At the optPBE-vdW level, Sr6SnSiO2 (space group Fm-3m) shows a Debye temperature Θ_D from the average sound velocity of 324.1 K.